bare Ta(110), surface Ta atom (bonded to 10 Ta, and to Br of the adsorbate; level with the adsorbate-free surface's top heavy atom; one of 3 alike) beside reacted HBr (split into Br (on Ta) and H (on Ta)), coverage 0.81 per nm² by r2SCAN on r2SCAN+rVV10 geometries (remark: other products may be lower) -> ground-state partial charge on Ta from Bader analysis 0.08 e, final-state partial charge on Ta from Bader analysis, including the charge of the core hole -0.61 e